Calculations on Zn2GaSc3O8 (R-3m, No. 166) with HSEsol yield a calculated smallest direct gap of 4.657 eV.